First-principles data

| crystal | space group | functional | remark | result |
|---|---|---|---|---|
| BaSiN2 | Cmce, No. 64 | r²SCAN | - | 5p orbital population per Ba atom (occupied states) 5.9; barycentre of the filled part of the Ba 5p band referenced to the valence band edge Ev -12.15 eV; 3p orbital population per Si atom (occupied states) 1.1; barycentre of the filled part of the Si 3p band referenced to the valence band edge Ev -4.28 eV; 2p orbital population per N atom (occupied states) 4.6; barycentre of the filled part of the N 2p band referenced to the valence band edge Ev -2.50 eV |
| SrAg2SiSe2S2 | C2, No. 5 | r²SCAN | - | bandgap pressure coefficient αP -29.3 meV/GPa; calculated ∂Eg/∂(ln V) 1.26 eV; calculated aV (lowest direct gap) 1.97 eV; incompressibility K 43.0 GPa |
| BaTmFe4O7 | P21, No. 4 | HSE | 4f levels left out | calculated electronic band gap 2.30 eV |
| Zn2Sc2O5 | R3m, No. 160 | HSE | - | calculated direct band gap 4.26 eV; calculated band gap with SOC 4.24 eV |
| Mg7Pd2Ag | P3m1 | r²SCAN | - | calculated electronic band gap 0.00 eV |
| La2RhSi | P21/m | r²SCAN | - | density of states at the Fermi level 0.77 per eV per atom |
| RbZrS2F | P21/m, No. 11 | r²SCAN+SOC | - | valence-band spin splitting Δv 0.00 meV; VB spin-splitting coefficient α 0.00 eV Å; CB spin splitting 0.00 meV; spin-splitting strength α in the conduction band 0.00 eV Å |
| Ca8P5Se | I-4 | r²SCAN | - | B0 52 GPa |